Simulation summary

1. BiICl₂ in C2/m, #12: vdW-DF3-opt2 ρ 4.86 g/cm³
2. silver copper oxide AgCuO₂ in P6₃/mmc, #194, spin-restricted: r²SCAN ρ 7.19 g/cm³, E_coh per atom 3.53 eV/atom, N(EF) 0.819 per eV per atom
3. CsLuO2 in P21/m: r2SCAN+rVV10 ρ 7.19 g/cm³, E_coh per atom 5.67 eV/atom [observed: CsLuO2 (phase not stated): density = 7.8 g/cm³]
4. hafnium molybdenum carbide Hf₃Mo₂C₄ in C2/m, #12: r²SCAN ρ 11.22 g/cm³, E_coh per atom 7.47 eV/atom, N(EF) 0.402 per eV per atom
5. Ti₂CCl₂ in R3̄m, #166: r2SCAN+rVV10 ρ 3.84 g/cm³, signed distance to the hull of all other phases (positive above) -107 meV/atom, E_coh per atom 5.70 eV/atom, N(EF) 0.31 per eV per atom
6. TiAl3-type InPd₃ in I4/mmm, #139: r2SCAN+rVV10 ρ 11.43 g/cm³, signed distance to the hull of all other phases (positive above) 6 meV/atom, E_coh per atom 4.50 eV/atom, N(EF) 0.34 per eV per atom
7. Co₄La₃Ge₂Si₂ in Immm, #71: r²SCAN ρ 6.80 g/cm³, signed distance to the hull of all other phases (positive above) 84 meV/atom, E_coh per atom 4.90 eV/atom, N(EF) 0.58 per eV per atom
8. wolframite-type MgWO4 in P2/c: rev-vdW-DF2 ρ 6.80 g/cm³, signed distance to the hull of all other phases (positive above) -100 meV/atom [observed: density = 6.89 g/cm³]
9. strontium zinc chloride SrZnCl₄ in I4₁/a, #88: r2SCAN+rVV10 ρ 3.28 g/cm³, signed distance to the hull of all other phases (positive above) -9 meV/atom, E_coh per atom 3.67 eV/atom
10. Ba₂OTe in P4/nmm, #129: r²SCAN ρ 5.37 g/cm³, signed distance to the hull of all other phases (positive above) -46 meV/atom, E_coh per atom 4.78 eV/atom
11. Cd₄Te₃Se in Pmm2, #25: r2SCAN+rVV10 ρ 5.74 g/cm³, signed distance to the hull of all other phases (positive above) 8 meV/atom, E_coh per atom 2.50 eV/atom
12. zirconium gallium silicide Zr₅Ga₂Si in I4/mcm, #140: r²SCAN ρ 6.60 g/cm³, signed distance to the hull of all other phases (positive above) 16 meV/atom, E_coh per atom 5.53 eV/atom, N(EF) 0.67 per eV per atom